r2SCAN on HSE06 geometries predicts that vanadium (V, which isn't a vacancy) on Al's site in wurtzite AlN [P63mc] (charge +1, spin 1/2, about Cs symmetry, nucleus: Al with 4 N at 1.87 to 1.92 Å, 3.15 Å from the atom with the most spin, mean of 2 alike) (remark: sensitive to the k-mesh; the isotropic part lacks core polarization) has an isotropic component of the aluminum-27 hyperfine interaction of 15.0 MHz and a ²⁷Al anisotropic hyperfine constant b (A∥ = a + 2b) of 1.33 MHz.
DD-PBE0 on HSE06 geometries predicts that a defect pair of hafnium substituting for aluminum and hafnium substituting for aluminum in α-Al2O3 (charge 0, spin 1, about Ci symmetry, nucleus: Al with 6 O at 1.84 to 1.99 Å, 3.27 Å from the atom with the most spin, mean of 2 alike) (remark: the ground state is unsure; the isotropic part lacks core polarization) has an isotropic component of the aluminum-27 hyperfine interaction of 12.3 MHz and a ²⁷Al anisotropic hyperfine constant b (A∥ = a + 2b) of 0.48 MHz.